bixbyite indium(III) oxide, indium site of S₆ point symmetry by HSE06 hybrid DFT => on-site force constant of In along the softest direction 10.6 eV/Å², intermediate principal value of the onsite force-constant tensor Φ_ii of the indium atom 19.2 eV/Å², maximum principal value of the onsite force-constant tensor Φ_ii of the indium atom 19.2 eV/Å²
zinc-blende GeSi, In substitutional on Si (InSi), ordered cell, defect charge -1 by DFT (PBEsol) => isotropic on-site force constant of In 10.3 eV/Å²
β-Si3N4 in P63/m, In on Si's site, charge -3, In relaxed off the site, like an interstitial beside a vacancy by r2SCAN meta-GGA => on-site force constant of In along the softest direction 6.9 eV/Å², intermediate principal value of the onsite force-constant tensor Φ_ii of the indium atom 8.9 eV/Å², maximum principal value of the onsite force-constant tensor Φ_ii of the indium atom 18.7 eV/Å²
α-beryllium oxide, In substitutional on Be (InBe), q = -1 by r2SCAN meta-GGA => on-site force constant of In along the softest direction 17.2 eV/Å², intermediate principal value of the onsite force-constant tensor Φ_ii of the indium atom 17.8 eV/Å², maximum principal value of the onsite force-constant tensor Φ_ii of the indium atom 17.8 eV/Å²